Calculated properties

zinc-blende germanium carbide [F-43m], +2% equibiaxial strain in (001)
functional: r²SCAN
E(ε) − E(0): 10.27 meV atom⁻¹
mean biaxial stress (tension positive): 7.151 GPa

In3Sn [Cmmm]
functional: GGA-PBE
maximum distance from In to its first-shell neighbors: 3.607 Å